Simulation summary

| crystal | space group | method | volume per atom [Å³/atom] |
|---|---|---|---|
| As1 Bi3 Ga3 In1 | No. 38 | AM05 | 32 |